DFT results

According to transition-state theory on rev-vdW-DF2//r²SCAN+rVV10, bis(ethylbenzene)molybdenum adsorbed on a full inhibitor layer of aniline (bound by aniline → C6H6N* + ½ H2; 4.5 per nm²), less one molecule per cell, on clean (100)-oriented TiN surface (1.78 nm² supercell, gas pressure 10 Pa) (remark: not checked against measurements; a structure isn't fully relaxed; with estimated vibrations) has a log10 of the equilibrium fractional coverage by the intact molecule, ignoring reactions (250 °C) of -8.2.
At the transition-state theory on rev-vdW-DF2//r²SCAN+rVV10 level, MoO2Br2 adsorbed on a full inhibitor layer of acetic acid (bound by AcOH + NH2* → C2H3O2* + NH3; 4.3 per nm²), less one molecule per cell, on a-Si3N4 with 4.3 NH2/nm² and 4.3 NH/nm² (1.16 nm² supercell, gas pressure 10 Pa) (remark: not checked against measurements; one patch of a glass that a learned potential made; the slab has a lower form; with estimated vibrations) shows a log10 of the equilibrium fractional coverage by the intact molecule, ignoring reactions (400 °C) of -5.8.
According to transition-state theory on optB88-vdW//r²SCAN+rVV10, tricarbonyl(1,3-cyclohexadiene)ruthenium adsorbed on a full inhibitor layer of ethanol (bound by EtOH → C2H5O* + ½ H2; 5.7 per nm²) on bare Ru(0001) (1.57 nm² cell, gas at 10 Pa) (remark: not checked against measurements; it binds more strongly between the inhibitors; rates may be too high at low temperature; with estimated vibrations) has a log10 of the equilibrium fractional coverage by the intact molecule, ignoring reactions (250 °C) of -9.1.
At the transition-state theory on optB88-vdW//r²SCAN+rVV10 level, 1-octanethiol adsorbed on amorphous Al2O3 film surface with an areal OH density of 7.2/nm² (2.22 nm² supercell, gas pressure 10 Pa) (remark: not checked against measurements; one patch of a glass that a learned potential made; the slab has a lower form) shows a log10 of the equilibrium fractional coverage by the intact molecule, ignoring reactions (250 °C) of -1.9.
At the transition-state theory on HSE06-D3(BJ)//r²SCAN+rVV10 level, (1,3-cyclohexadiene)(p-cymene)ruthenium adsorbed on amorphous TiO2 with 4.1 OH per nm² (1.46 nm² cell, gas at 10 Pa) (remark: not checked against measurements; one patch of a glass that a learned potential made) shows a log10 of the equilibrium fractional coverage by the intact molecule, ignoring reactions (250 °C) of -0.8.
At the transition-state theory on rev-vdW-DF2//r²SCAN+rVV10 level, MoO2Cl2 adsorbed on a full inhibitor layer of methanesulfonic acid (bound by MeSO3H → CH3SO3* + ½ H2; 5.9 per nm²), less one molecule per cell, on bare Mo(110) (1.54 nm² cell, gas at 10 Pa) (remark: not checked against measurements; the reference layer relaxed to a lower form; with estimated vibrations) shows a log10 of the equilibrium fractional coverage by the intact molecule, ignoring reactions (400 °C) of -6.3.
At the transition-state theory on r²SCAN+rVV10 level, (1-ethyl-1,4-cyclohexadiene)(ethylbenzene)ruthenium adsorbed on a full inhibitor layer of bis(dimethylamino)dimethylsilane (bound by SiMe2(NMe2)2 + H* → SiC4H12N* + C2H7N; 2.1 per nm²) on amorphous SiO2 with 4.1 OH per nm² (1.45 nm² cell, gas at 10 Pa) (remark: not checked against measurements; one patch of a glass that a learned potential made; the slab has a lower form; with estimated vibrations) shows a log10 of the equilibrium fractional coverage by the intact molecule, ignoring reactions (250 °C) of -7.8.
At the transition-state theory on HSE06-D3(BJ)//r²SCAN+rVV10 level, (benzene)(1,3-cyclohexadiene)ruthenium adsorbed on amorphous HfO2 film surface with an areal OH density of 6.7/nm² (1.19 nm² supercell, gas pressure 10 Pa) (remark: not checked against measurements; one patch of a glass that a learned potential made) shows a log10 of the equilibrium fractional coverage by the intact molecule, ignoring reactions (250 °C) of -0.3.
According to transition-state theory on HSE06-D3(BJ)//r²SCAN+rVV10, trichloro(cyclopentadienyl)hafnium adsorbed on native copper oxide modeled as Cu2O(100) with 5.6 bridging OH nm⁻² (1.43 nm² supercell, gas pressure 10 Pa) (remark: not checked against measurements; includes a rearrangement of the surface) has a log10 of the equilibrium fractional coverage by the intact molecule, ignoring reactions (250 °C) of -0.3.
According to transition-state theory on rev-vdW-DF2//r²SCAN+rVV10, GeCl4 adsorbed on a-Si2N2O surface with 1.7 NH2 nm⁻², 3.4 OH nm⁻² and 3.4 NH nm⁻² (1.18 nm² supercell, gas pressure 10 Pa) (remark: not checked against measurements; includes a surface proton's move; one patch of a glass that a learned potential made; the slab has a lower form) has a log10 of the equilibrium fractional coverage by the intact molecule, ignoring reactions (250 °C) of -8.6.
According to transition-state theory on r²SCAN+rVV10, tetrakis(dimethylamido)hafnium adsorbed on a full inhibitor layer of thiophene (bound by thiophene → C4H3S* + ½ H2; 4.7 per nm²) on bare Cu(111) (1.48 nm² cell, gas at 10 Pa) (remark: not checked against measurements; with estimated vibrations) has a log10 of the equilibrium fractional coverage by the intact molecule, ignoring reactions (250 °C) of -10.2.
According to transition-state theory on optB88-vdW//r²SCAN+rVV10, WCl5 adsorbed on a full inhibitor layer of acetylacetone (enol) (bound by Hacac → C5H7O2* + ½ H2; 2.7 per nm²), less one molecule per cell, on clean tungsten (110) surface (1.48 nm² supercell, gas pressure 10 Pa) (remark: not checked against measurements; with estimated vibrations) has a log10 of the equilibrium fractional coverage by the intact molecule, ignoring reactions (400 °C) of 0.0.
At the transition-state theory on optB88-vdW//r²SCAN+rVV10 level, tricarbonyl(trimethylenemethane)ruthenium adsorbed on a full inhibitor layer of (dimethylamino)trimethylsilane (bound by SiMe3(NMe2) → SiC5H14N* + ½ H2; 1.8 per nm²), less one molecule per cell, on clean platinum (111) surface (1.67 nm² supercell, gas pressure 10 Pa) (remark: not checked against measurements; with estimated vibrations) shows a log10 of the equilibrium fractional coverage by the intact molecule, ignoring reactions (250 °C) of 0.0.
According to transition-state theory on r²SCAN+rVV10, dichlorobis(cyclopentadienyl)hafnium adsorbed on hydroxylated monoclinic ZrO2(-111), with 4.5 bridging OH per nm² (1.33 nm² cell, gas at 10 Pa) (remark: not checked against measurements; includes a rearrangement of the surface) has a log10 of the equilibrium fractional coverage by the intact molecule, ignoring reactions (250 °C) of -0.2.
At the transition-state theory on HSE06-D3(BJ)//r²SCAN+rVV10 level, MoO2Cl2 adsorbed on a full inhibitor layer of (dimethylamino)trimethylsilane (bound by SiMe3(NMe2) + H* → SiC3H9* + C2H7N; 3.4 per nm²) on silicon (100)-(2×1) surface in which every dimer carries one OH group and one hydrogen atom (OH always on the same side of the row) (1.18 nm² supercell, gas pressure 10 Pa) (remark: not checked against measurements; with estimated vibrations) shows a log10 of the equilibrium fractional coverage by the intact molecule, ignoring reactions (400 °C) of -10.3.
According to transition-state theory on r²SCAN+rVV10, MoCl5 adsorbed on a full inhibitor layer of aniline (bound by aniline → C6H6N* + H*; 2.7 per nm²), less one molecule per cell, on bare (010) surface plane of NiSi (Pnma indexing, shortest cell edge along b) (1.13 nm² supercell, gas pressure 10 Pa) (remark: not checked against measurements; the slab has a lower form; with estimated vibrations) has a log10 of the equilibrium fractional coverage by the intact molecule, ignoring reactions (400 °C) of 0.0.